First-principles data

transition-state theory with Eckart tunneling on ωB97M-V//ωB97X-D3(BJ) gives the gas-phase ligand exchange Ru(CH2CHCH2)2(cod) + SiH3N(CH3)2 → Ru(CH2CHCH2)(N(CH3)2)(cod) + SiH3CH2CHCH2 (cod: 1,5-cyclooctadiene) (remark: not checked against measurements; part of the path wasn't followed, so the barrier may be higher) a common logarithm of the limiting high-pressure reaction probability per collision at 100 °C of -32.8, a common logarithm of the limiting high-pressure reaction probability per collision at 200 °C of -27.5, a common logarithm of the limiting high-pressure reaction probability per collision at 300 °C of -24.0 and a common logarithm of the limiting high-pressure reaction probability per collision at 400 °C of -21.5.

transition-state theory with Eckart tunneling on ωB97M-V//ωB97X-D3(BJ) predicts that the gas-phase ligand exchange Ti(CH3)2CpCl + Al(CH3)3 → Ti(CH3)3Cp + Al(CH3)2Cl (remark: not checked against measurements; overstated, as the saddle lies below the reactants) has a common logarithm of the limiting high-pressure reaction probability per collision at 100 °C of -3.3, a common logarithm of the limiting high-pressure reaction probability per collision at 200 °C of -3.6, a common logarithm of the limiting high-pressure reaction probability per collision at 300 °C of -4.0 and a common logarithm of the limiting high-pressure reaction probability per collision at 400 °C of -4.3.